First-principles data

crystal  symmetry  theory  lowest Γ-point optical phonon frequency from a machine-learned potential (negative if imaginary) [cm^-1]  ML-potential frequency of the top Gamma-point phonon excluding the LO shift [cm^-1]  minimum phonon frequency over cell-doubling q-points with a machine-learned interatomic potential (negative values denote imaginary frequencies) [cm^-1]  wavenumber of the largest imaginary mode from a machine-learned force field (written as negative, 0 if absent) [cm^-1]  highest phonon frequency from a machine-learned interatomic potential [cm^-1]
LiYSe2  P3m1  a learned potential, harmonic, on a structure that the potential relaxed and DFT didn't  -12  484  -12  -12  490